First-principles data

| crystal | system | method | remark | result |
|---|---|---|---|---|
| amorphous Ta2O5 with 4.7 OH per nm² | Ti atom (in Cl3Ti; bonded to 3 Cl, and to 3 O of the surface) of the adsorbed product of the step O-H* + TiCl4 → O-TiCl3* + HCl, coverage 0.79 per nm² | PBEsol ΔSCF on r2SCAN+rVV10 geometries | its lab check passed, but had no case like this; one small patch, and a learned potential made the glass; the surface is metastable, as it has a lower form; its calibration, in a metal, may not carry over; the product may have lower forms; less sure, as electrons probably drifted into a level that the hole pulls down; less sure for a transition metal in a compound | core-level Ti 2p3/2 binding energy (from the vacuum level of the adsorbate-free surface, calibrated to one measured line) 462.39 eV |
| OH-terminated anatase TiO₂(001) (4.7 terminal OH nm⁻²) | surface Ti atom (bonded to 6 O; 1.5 Å below the adsorbate-free surface's top heavy atom) beside intact adsorbed SiHCl3, at a coverage of 0.78/nm² | r2SCAN ΔSCF on r2SCAN+rVV10 geometries | its lab check passed, but had no case like this; the real surface's full reconstruction is left out; its calibration, in a metal, may not carry over; less sure for a transition metal in a compound | core-level Ti 2p3/2 binding energy (from the vacuum level of the adsorbate-free surface, calibrated to one measured line) 463.34 eV |
| amorphous Al2O3 between TiN(001) electrodes | Ti atom (bonded to 6 N at 2.01 to 2.26 Å; bonded to the added N; in the electrode's outer plane) at N on O's site (2.1 Å into the amorphous Al2O3 from the electrode's outer plane) in a stack | LAK ΔSCF on r2SCAN geometries | atoms' shifts narrowly missed their lab check; one small model of the interface; the stack has a lower, rebuilt form | core-level Ti 2p3/2 binding energy (from the Fermi level, calibrated to one measured line) 455.39 eV; core-level Ti 2p binding-energy shift (relative to the mean line inside the electrode without the defect) 0.34 eV |
| hydrogen-passivated Si₀.₅Ge₀.₅(100)-2×1 surface (one H on each dimer atom) | Ti atom (in C6H18N3Ti; bonded to 3 N, and to Si of the surface) of the adsorbed product of the step Si-H* + Ti(NMe2)4 → Si-Ti(NMe2)3* + HNMe2, at a coverage of 0.82/nm² | HSE06 ΔSCF on r2SCAN+rVV10 geometries | its lab check passed, but had no case like this; one random arrangement of the alloy; its calibration, in a metal, may not carry over; the product may have lower forms; less sure for a transition metal in a compound | core-level Ti 2p3/2 binding energy (from the vacuum level of the adsorbate-free surface, calibrated to one measured line) 460.07 eV |
| adsorbate-free W (110) facet | Ti atom (in Cl3Ti; bonded to 3 Cl, and to 4 W of the surface) of the adsorbed product of the step TiCl4 → TiCl3* + Cl*, at a coverage of 0.88/nm² | RPBE ΔSCF on r2SCAN+rVV10 geometries | its lab check passed, but had no case like this; its calibration, in a metal, may not carry over; the product may have lower forms; less sure for a transition metal in a compound | core-level Ti 2p3/2 binding energy (from the Fermi level, calibrated to one measured line) 454.66 eV |
| bare GaN(10-10) | Ti atom (bonded to 4 N, and to N of the surface) of intact adsorbed Ti(NMe2)4, coverage 1.01 per nm² | r2SCAN ΔSCF on r2SCAN+rVV10 geometries | its lab check passed, but had no case like this; partly dissociated, with a bond stretched by over 18%; its calibration, in a metal, may not carry over; less sure, as electrons probably drifted into a level that the hole pulls down; less sure for a transition metal in a compound | core-level Ti 2p3/2 binding energy (from the vacuum level of the adsorbate-free surface, calibrated to one measured line) 461.54 eV |
| clean TiN(100) slab | surface Ti atom (bonded to 5 N, and to Si of the adsorbate; 0.1 Å below the adsorbate-free surface's top heavy atom) beside intact adsorbed SiI4, at a coverage of 0.86/nm² | RPBE ΔSCF on r2SCAN+rVV10 geometries | its lab check passed, but had no case like this; partly dissociated, with a bond stretched by over 18%; its calibration, in a metal, may not carry over; at best metastable, as a reacted form is lower | core-level Ti 2p3/2 binding energy (from the Fermi level, calibrated to one measured line) 454.63 eV |
| adsorbate-free Ti (0001) facet | surface Ti atom (bonded to H and 9 Ti; 0.1 Å below the adsorbate-free surface's top heavy atom) beside reacted EtOH (split into C2H5O (on Ti) and H (on Ti)), at a coverage of 0.84/nm² | PBEsol ΔSCF on r2SCAN+rVV10 geometries | its lab check passed, but had no case like this; other products may be lower | core-level Ti 2p3/2 binding energy (from the Fermi level, calibrated to one measured line) 453.63 eV; core-level Ti 2p3/2 binding-energy shift (relative to the substrate's own line) -0.11 eV |
| bare, unpassivated (001) surface of the C54 polymorph of TiSi₂ | surface Ti atom (bonded to 8 Si, and to Cl and Mo of the adsorbate; level with the adsorbate-free surface's top heavy atom; one of 2 alike) beside reacted MoCl5 (split into Cl3Mo (on Si and Ti) and 2 × Cl (on Ti)), at a coverage of 0.64/nm² | PBEsol ΔSCF on r2SCAN+rVV10 geometries | its lab check passed, but had no case like this; the thin slab distorts; the surface is metastable, as it has a lower form; may be in another magnetic state; its calibration, in a metal, may not carry over; other products may be lower | core-level Ti 2p3/2 binding energy (from the Fermi level, calibrated to one measured line) 453.94 eV |
| O-enriched TiN(001)/monoclinic ZrO₂(010)/TiN(001) heterostructure (O excess of 5.5 nm⁻²) | Ti atom (bonded to 5 N at 2.04 to 2.33 Å, 1 O at 2.12 Å and 1 Cl at 2.48 Å; bonded to the added Cl; in the electrode's outer plane) at interstitial Cl (2.3 Å into the monoclinic ZrO2(010) from the electrode's outer plane) in a stack | LAK ΔSCF on r2SCAN geometries | atoms' shifts narrowly missed their lab check; one small model of the interface | core-level Ti 2p3/2 binding energy (from the Fermi level, calibrated to one measured line) 455.89 eV; core-level Ti 2p binding-energy shift (relative to the mean line inside the electrode without the defect) 0.98 eV |
| TiN(001)/amorphous HfO₂/TiN(001) | Ti atom (bonded to 1 H at 1.77 Å and 6 N at 2.11 to 2.17 Å; bonded to the added H; 2.1 Å into the electrode from the electrode's outer plane) at interstitial H (3.2 Å into the electrode from the electrode's outer plane) in a stack | r2SCAN ΔSCF | atoms' shifts narrowly missed their lab check; one small model of the interface; the stack has a lower, rebuilt form | core-level Ti 2p3/2 binding energy (from the Fermi level, calibrated to one measured line) 454.99 eV; core-level Ti 2p binding-energy shift (relative to the mean line inside the electrode without the defect) -0.19 eV |
| amorphous HfO2 and amorphous SiO2 between TiN(001) electrodes with 1.7 more O per nm² | Ti atom (bonded to 1 O at 2.02 Å and 4 N at 2.04 to 2.17 Å; 2.2 Å from the defect's centre; in the electrode's outer plane against the amorphous HfO2) at an N vacancy (in the electrode's outer plane against the amorphous HfO2) in a stack | r2SCAN ΔSCF | atoms' shifts narrowly missed their lab check; one small model of the interface; the stack has a lower, rebuilt form | core-level Ti 2p3/2 binding energy (from the Fermi level, calibrated to one measured line) 455.13 eV; core-level Ti 2p binding-energy shift (relative to the mean line inside the electrode without the defect) 0.00 eV |
| pristine NiSi(010) in the Pnma setting with b as the smallest lattice parameter | Ti atom (bonded to 4 O, and to Si of the surface) of intact adsorbed Ti(OiPr)4, at a coverage of 0.44/nm² | PBEsol ΔSCF on r2SCAN+rVV10 geometries | its lab check passed, but had no case like this; the thin slab distorts; the surface is metastable, as it has a lower form; partly dissociated, with a bond stretched by over 18%; its calibration, in a metal, may not carry over; less sure for a transition metal in a compound | core-level Ti 2p3/2 binding energy (from the Fermi level, calibrated to one measured line) 455.63 eV |
| amorphous SiO₂ sandwiched between Ru(0001) electrodes with 1.1 additional O atoms/nm² | added Ti atom (bonded to 4 O at 1.77 to 1.89 Å; 2.6 Å into the amorphous SiO2 from the electrode's outer plane) at Ti on Si's site (2.6 Å into the amorphous SiO2 from the electrode's outer plane) in a stack | r2SCAN ΔSCF | atoms' shifts narrowly missed their lab check; one small model of the interface; a final state screened by an electron from the metal, up to 1 eV under the poorly screened one; the oxide's binding energies are probably too high | core-level Ti 2p3/2 binding energy (from the Fermi level, calibrated to one measured line) 456.30 eV |
| amorphous HfO2 between Ti3AlC(001) electrodes | Ti atom (bonded to 1 H at 1.96 Å, 1 O at 2.04 Å, 1 C at 2.12 Å and 3 Al at 2.73 to 3.21 Å; bonded to the added H; in the electrode's outer plane) at interstitial H (0.9 Å outside the electrode's outer plane) in a stack | PBEsol ΔSCF on r2SCAN geometries | atoms' shifts narrowly missed their lab check; one small model of the interface; the stack's own moments are left out | core-level Ti 2p3/2 binding energy (from the Fermi level, calibrated to one measured line) 455.02 eV; core-level Ti 2p binding-energy shift (relative to the mean line inside the electrode without the defect) 0.40 eV; initial-state part of the Ti 2p shift (relative to the mean line inside the electrode without the defect) 0.58 eV; final-state (screening) part of the Ti 2p shift (relative to the mean line inside the electrode without the defect) -0.18 eV |
| (111)-oriented CoSi₂ with a bare surface ending in the atomic planes Si, Co, Si | Ti atom (bonded to 4 I, and to Co and 3 Si of the surface) of intact adsorbed TiI4, at a coverage of 0.91/nm² | PBEsol ΔSCF on r2SCAN+rVV10 geometries | its lab check passed, but had no case like this; partly dissociated, with a bond stretched by over 18%; its calibration, in a metal, may not carry over; at best metastable, as a reacted form is lower; less sure for a transition metal in a compound | core-level Ti 2p3/2 binding energy (from the Fermi level, calibrated to one measured line) 454.77 eV |